Computed values

Crystal  Symmetry  System  Method  Remark  Result
gas-phase protonolysis TS for In(CH₃)₃ + CH₃C(O)OH → In(CH₃C(O)O)(CH₃)₂ + CH₄  -  S = 0 pathway  ωB97X-D3(BJ)  -  H-C distance (forming bond) 1.46 Å; H-C Mayer bond order (forming bond) 0.45
Ir(100) slab, initially bare, with Cl surface coverage of 20.4 atoms per square nanometre  -  reaction Cl(g) → Cl(surface), 1.18 nm^2 surface supercell  rev-vdW-DF2//r2SCAN+rVV10  r2SCAN+rVV10 missed its lab check; a rebuilt layer, which a real surface needn't reach; r2SCAN+rVV10's magnetism here may be an artefact  mean reaction energy (from zero up to this coverage) -2.48 eV
aqueous-phase ligand exchange between [Hf(OH)₄(H₂O)₂] and C₄H₇NO₄ yielding [Hf(C₄H₆NO₄)(OH)₃(H₂O)₂] + H₂O  -  ligand, in any protonation state: L-aspartate  r2SCAN-D4/SMD//B3LYP-D4 with 12 explicit outer waters  not checked against measurements, and ωB97M-V/SMD's mean absolute error on binding constants is 2.5 log units  log10 of the equilibrium constant at 25 °C 8.0
reaction CH2C* → CH2* + C* on Al-terminated D023-ZrAl3(110)  -  -  r2SCAN+rVV10//rev-vdW-DF2  not checked against measurements  reaction energy (each species adsorbed separately) 0.05 eV
amorphous Si₃N₄ terminated with 4.3 F and 4.3 NH per nm²  -  F atom (bonded to W; one of 6 alike) of intact adsorbed WF6, coverage 0.86 × 10¹⁴ cm⁻²  r2SCAN ΔSCF on r2SCAN+rVV10 geometries  its lab check passed, but had no case like this; one small patch, and a learned potential made the glass; the surface is metastable, as it has a lower form; at best metastable, as a reacted form is lower; less sure, as electrons probably drifted into a level that the hole pulls down  core-level F 1s binding energy (from the vacuum level of the adsorbate-free surface, calibrated to one measured line) 690.42 eV
a single Ge adatom on bare NiSi(010), in the setting Pnma, whose b is the shortest axis  -  -  rev-vdW-DF2  the same calculation in r2SCAN+rVV10 missed its lab check on barriers; probably depends on the cell's size; the thin slab distorts; the surface is metastable, as it has a lower form  hopping diffusion barrier in the easiest direction 0.711 eV; hopping diffusion barrier in the second easiest direction 0.833 eV
SiO2 on Si(001) under 1.5% biaxial compression  -  O atom (bonded to 2 Si at 1.60 to 1.64 Å with an angle of 142°; 2.7 Å from the defect's centre; 1.7 Å into the Si from the interface) at interstitial O (charge 0; 0.1 Å into the Si from the interface) in a stack  r2SCAN ΔSCF on HSE06 geometries  atoms' shifts narrowly missed their lab check; one small model of the interface; includes this model's interface dipole  core-level O 1s binding-energy shift (relative to the mean line inside the amorphous SiO2 without the defect) -1.33 eV
3C-SiC  F-43m  B on C's site next to N on C's site, 3C polytype, charge +1, spin 1/2, about Cs symmetry, nucleus: C with 4 Si at 1.87 to 1.89 Å, 3.1 Å from the atom with the most spin, mean of 2 alike  HSE06  -  isotropic ¹³C hyperfine coupling a 2.45 MHz; axial ¹³C hyperfine coupling b (A∥ = a + 2b) 2.41 MHz; net spin on the atom (in its Voronoi cell) 0.021 electrons; net s spin on the atom (in its PAW sphere) 0.001 electrons; net p spin on the atom (in its PAW sphere) 0.013 electrons
otherwise clean GaSb(110)  -  reaction PHC(CH3)3* → PH* + H* + CH2C(CH3)2(g) (β-hydride elimination; the group's β H atom goes to a surface Sb atom that is three or more bonds from its site) at two bonded surface atoms (Ga-PHC(CH3)3 and Sb-H), 1.58 nm² cell  r2SCAN+rVV10  not checked against measurements; a lower path may exist  activation barrier (from the start of the path) 2.90 eV; reverse barrier (from the adsorbed products) 0.12 eV; overall barrier (largest rise from any state to a later one, desorption included) 3.11 eV
Zn2SnO4 (P4122) with Ge on 6.25% of the Sn sites (7.7×10²⁰ cm⁻³)  -  periodic array of neutral dopants, at the undoped r2SCAN lattice, no spin-orbit coupling  TASK on r2SCAN geometries  not checked against measurements  number of free carriers per dopant in the host's bands 0.00
gaseous CoH(iPr-amd)  -  name: (N,N'-diisopropylacetamidinato)hydridocobalt  G0W0@ωB97X-D3(BJ)//ωB97X-D3(BJ)  not checked against measurements  binding energy of occupied level 37 (counted from the highest, with levels of like energy grouped) 17.5 eV; binding energy of occupied level 38 (counted from the highest, with levels of like energy grouped) 18.9 eV; binding energy of occupied level 39 (counted from the highest, with levels of like energy grouped) 20.2 eV; binding energy of occupied level 40 (counted from the highest, with levels of like energy grouped) 22.4 eV; binding energy of occupied level 41 (counted from the highest, with levels of like energy grouped) 23.6 eV; binding energy of occupied level 42 (counted from the highest, with levels of like energy grouped) 23.6 eV
a-InGaZnO₄ obtained at a quenching rate of 3 K ps⁻¹  -  O atom (bonded to 2 Ga and 1 Zn at 1.86 to 1.93 Å), pristine, quenched model 6  LAK on r2SCAN geometries  such values missed their lab check; a learned potential made the glass  quadrupole coupling C_Q of ¹⁷O 4.90 MHz